| formula | space group | theory | result |
|---|---|---|---|
| Nb3WSe2S6 | Imm2 | r²SCAN+rVV10 | nearest-neighbour W–S distance 2.42 Å; nearest-neighbour Nb–S distance 2.46 Å; nearest-neighbour Nb–Se distance 2.59 Å |
| Ba5Pt2AlO11 | Pnma | r2SCAN meta-GGA | magnitude of the Pt spin magnetic moment with spin-orbit coupling 0.07 μ_B; spin contribution to the total magnetic moment with SOC 0.38 μB per formula unit |
| intermetallic Ti3VPd | Ima2 | r2SCAN meta-GGA | Bader partial charge averaged over Ti sites 0.85 e; Bader partial charge averaged over V sites -0.31 e; Bader partial charge averaged over Pd sites -2.25 e |
| C6H3N3O2S | P21/c | r²SCAN+rVV10 | theoretical E_g 2.37 eV |
| Th2N2S | P-3m1 | r2SCAN meta-GGA | B/G ratio 1.97; compressional wave velocity 4.92 km/s; shear wave velocity 2.71 km/s; mean acoustic wave velocity 3.02 km/s; θ_D 334 K; amorphous limit of the lattice thermal conductivity 0.80 W/m·K |
| Sc6SiTe3S2 | C2/m | HSE06 hybrid DFT | theoretical E_g 0.00 eV |
| Y8Pd2Ag | C2/m | r2SCAN meta-GGA | yttrium 4d density of states at the Fermi energy per eV per yttrium atom 1.06; palladium 4d density of states at the Fermi energy per eV per palladium atom 0.17; silver 4d density of states at the Fermi energy per eV per silver atom 0.097 |
| lithium silver gold iodide Li2AgAuI4 | I-42m | r²SCAN with spin–orbit coupling | electronic band gap at the r2SCAN+SOC level 2.08 eV |
| Zr4AlC2Se | P-6m2 | r2SCAN meta-GGA | shear modulus 106 GPa; Young's modulus (Y) 255 GPa; Poisson coefficient 0.20; density ρ 6.05 g/cm^3; bulk modulus B 142 GPa; universal anisotropy index A^U 0.02 |
| copper manganese iron oxide CuMnFeO4 | P4122 | r²SCAN+U | theoretical smallest valence-to-conduction band separation at the same k-point 0.19 eV |
| BaMnCm2S5 | I4/mcm | r²SCAN shifted to the HSE06 gap | refractive index in the long-wavelength limit 2.63; ε_∞ 6.91; index of refraction at 589 nm 2.87; Δn(λ → ∞) 0.016; birefringence value (Δn) at λ = 589 nm 0.027; direct absorption onset at α = 1 μm⁻¹ 2.42 eV |
| KSb(CO3)2 | C2/c | r2SCAN meta-GGA | effective mass m_n* for electrons 4° away from the c axis 2.8 m_e; effective electron mass in the b direction 10 m_e; electron effective mass at 4° from the normal to the bc plane 12 m_e |